{"compound": "third activated complex formed as the H2F3⁻ ion breaks the Si–N bond of Si(NH2)F2-N(SiH3)2 (a cluster mimicking silicon nitride) in aqueous solution", "system": "3 further explicit waters, etchant at 1 mol/L, associative path; at this point: Si-F forms and H transfer", "method": "B3LYP-D4/C-PCM", "Si(central)–N(leaving) bond length [angstrom]": 1.739, "imaginary-mode frequency νi (magnitude) [cm-1]": 48, "bond-forming Si–F distance [angstrom]": 2.740, "bond angle between the attacking and departing groups [degrees]": 175}
{"compound": "ninth transition state in the aqueous cleavage of the Si-N bond of Si(NH2)3-N(SiH3)2 (a cluster model of silicon nitride) by HF with H3PO4", "system": "3 further explicit waters, etchant at 1 mol/L, its parts already together, associative path; at this point: H transfer", "method": "B3LYP-D4/C-PCM", "Si(central)–N(leaving) bond length [angstrom]": 1.914, "imaginary-mode frequency νi (magnitude) [cm-1]": 1035}
{"compound": "the transition state of the gas-phase silylation Ir(Me-amd)(CO)2 + Si2H6 → Ir(SiH3)(CO)2 + SiH3N(C(CH3)(NCH3))(CH3)", "system": "singlet path, step 1 of 2; Me-amd: N,N'-dimethylacetamidinate", "method": "ωB97X-D3(BJ)", "Si–N distance (bond formed in the reaction) [angstrom]": 2.88, "Mayer bond order for the silicon–nitrogen bond established in the course of the reaction": 0.02}
{"compound": "the third transition state in the aqueous cleavage of the Si-N bond of SiF3-NHSi(NH2)3 (a cluster model of silicon nitride) by HF with H3O⁺", "system": "3 further explicit waters, etchant at 1 mol/L, its parts already together, associative path; at this point: Si-O forms", "method": "B3LYP-D4/C-PCM", "Si(central)–N(leaving) bond length [angstrom]": 1.955, "imaginary-mode frequency νi (magnitude) [cm-1]": 82, "bond-forming Si–O distance [angstrom]": 3.042, "bond angle between the attacking and departing groups [degrees]": 89}
{"compound": "first transition state in the aqueous cleavage of the Si-N bond of Si(NH2)F2-NHSiH3 (a cluster model of silicon nitride) by two HF", "system": "3 further explicit waters, etchant at 1 mol/L, its parts already together, associative path; at this point: Si-F forms", "method": "B3LYP-D4/C-PCM", "Si(central)–N(leaving) bond length [angstrom]": 1.661, "imaginary-mode frequency νi (magnitude) [cm-1]": 50, "bond-forming Si–F distance [angstrom]": 3.135, "bond angle between the attacking and departing groups [degrees]": 63}
{"compound": "protonolysis reaction SiH3N(CH3)2(g) + CH3SH(g) → SiH3SCH3(g) + HN(CH3)2(g)", "method": "ωB97X-D3(BJ)", "length of the reacting Si–N bond in the first reactant [angstrom]": 1.72, "Mayer bond order (MBO) of the reactive Si–N bond in the first reactant": 1.11, "Hirshfeld atomic charge on silicon in reactant 1 [e]": 0.34, "reacting H-S bond distance in reactant 2 [angstrom]": 1.34, "Mayer bond order in reactant 2 of the H–S bond involved in the reaction": 0.98}
{"compound": "first intermediate in the aqueous cleavage of the Si-N bond of Si(NHSiH3)(NH2)2-NH2 (a cluster model of silicon nitride) by HF with H3PO4", "system": "3 further explicit waters, etchant at 1 mol/L, its parts already together, associative path; at this point: adduct", "method": "B3LYP-D4/C-PCM", "Si(central)–N(leaving) bond length [angstrom]": 1.981, "Si-O bond length (entering group) [angstrom]": 1.686, "bond angle between the newly attached and departing groups [degrees]": 89}
{"compound": "TS2 for cleavage of the Si–N bond of Si(NH2)3–NH2 (silicon nitride cluster model) by aqueous H3PO4", "system": "2 further explicit waters, etchant at 1 mol/L, associative path; at this point: Si-N breaks", "method": "B3LYP-D4/C-PCM", "Si(central)–N(leaving) bond length [angstrom]": 2.985, "imaginary-mode frequency νi (magnitude) [cm-1]": 98}